Simulation summary

lithium manganese telluride (Li2Mn3Te4) (#12); r2SCAN+rVV10; ΔH_f -0.75 eV atom⁻¹